GGA-PBE gives CdInSn2 [Fm-3m, #225] a density ρ of 7.179 g/cm³, a mean nearest-neighbor separation of 3.268 Å, a cell parameter a of 7.547 Å and an average distance from the Cd site to its 8 nearest neighbors of 3.268 Å.
PBE+D3(BJ) predicts that PtS8W3 [P-6m2, #187] has a density ρ of 7.854 g/cm³, a mean nearest-neighbor separation of 2.415 Å, a cell parameter a of 3.187 Å, a cell parameter along the c axis of 24.11 Å and an average distance from the Pt site to its 6 nearest neighbors of 2.418 Å.
GGA-PBE predicts that CoFe2MnPt8 [Pmm2, #25] has a density ρ of 16.90 g/cm³, a mean nearest-neighbor separation of 2.701 Å, a cell parameter a of 3.874 Å, a b-axis length of 3.879 Å, a cell parameter along the c axis of 11.68 Å and an average distance from the Pt site to its 12 nearest neighbors of 2.750 Å.
GGA-PBEsol predicts that AlGa2N3 [P6_3mc, #186] has a density ρ of 5.209 g/cm³, a mean nearest-neighbor separation of 1.919 Å, a cell parameter a of 3.159 Å, a cell parameter along the c axis of 15.38 Å and an average distance from the Ga site to its 4 nearest neighbors of 1.942 Å.